First-principles data

wurtzite InP in P63mc was studied in r²SCAN+rVV10, where its K0 equals 70 GPa. When InP (zincblende, F-43m) is measured, the bulk modulus is 72.3 GPa. MgAu in I41/amd, no. 141 was studied in r²SCAN, where its K0 equals 97 GPa. Within r²SCAN, NiPd11Tl4H3 in P4/mmm, no. 123 is found to have a K0 of 147 GPa. Within r²SCAN+rVV10, Al2VSe4 in P-3m1, no. 164 is found to have a K0 of 37 GPa. trisodium borate in P63/m, no. 176 was studied in r²SCAN, where its K0 equals 55 GPa. MgOs2O6 in P42/mnm, no. 136 was studied in r²SCAN, where its K0 equals 218 GPa. Within r²SCAN, VCoPd in I4mm is found to have a K0 of 178 GPa. Within r²SCAN, WMoCr2C4 in R-3m, no. 166 is found to have a K0 of 298 GPa. Within GGA-PBEsol, Lu2FeCoC2 in P42/mcm, no. 132 is found to have a K0 of 153 GPa. Within r²SCAN+rVV10, LiMnAs in P4/nmm, no. 129 is found to have a K0 of 50 GPa. MoMn3C in Pm-3m, no. 221 was studied in r²SCAN, where its K0 equals 201 GPa. CaLaCo2N2 in P-4m2, no. 115 was studied in r²SCAN, where its K0 equals 118 GPa. Within r²SCAN+rVV10, BaZrSe3 in Pnma is found to have a K0 of 65 GPa. Sr2La3Ti2V2N10 in I4/mmm, no. 139 was studied in r²SCAN, where its K0 equals 143 GPa. CrRuO4 in I41md, no. 109 was studied in r²SCAN+U, where its K0 equals 218 GPa. SrV3Sb4 in Fmmm, no. 69 was studied in GGA-PBEsol, where its K0 equals 72 GPa. Within r²SCAN+U, Li2MgIn2VO6 in C2/m is found to have a K0 of 130 GPa. AgZn2AlTe4 in I-42m, no. 121 was studied in r²SCAN+rVV10, where its K0 equals 51 GPa. Nb2MoO6 in P2/c, no. 13 was studied in r²SCAN+U, where its K0 equals 187 GPa. tungsten dioxide in P63/mmc, no. 194 was studied in r²SCAN+rVV10, where its K0 equals 120 GPa. Mg2Fe2Re2O9 in P-3c1, no. 165 was studied in r²SCAN, where its K0 equals 189 GPa. yttrium cobaltite in Pnma, no. 62 was studied in r²SCAN+U, where its K0 equals 219 GPa. BaIn2BiSb in P2/m was studied in r²SCAN+rVV10, where its K0 equals 37 GPa. Within r²SCAN+rVV10, LaPdCu2 in Cmcm, no. 63 is found to have a K0 of 91 GPa.